## rhombohedral Sr2RhRuO6 in R-3, T = 300 K
DFT-r2SCAN results
third-order force as a percentage of the second-order force for classical thermal displacements: 18
Γ_4ph as a percentage of Γ_total for heat-carrying phonons: 24
coherences' conductivity κC as a percentage of total lattice thermal conductivity: 23

## NaBrO3 in P213, electrons
HSE06 + SOC results
Seebeck coefficient (1e+18 cm⁻³ doping, 600 K): -808 μV/K
Seebeck coefficient (1e+19 cm⁻³ doping, 600 K): -610 μV/K
Seebeck coefficient (1e+20 cm⁻³ doping, 600 K): -411 μV/K
Seebeck coefficient (1e+21 cm⁻³ doping, 600 K): -212 μV/K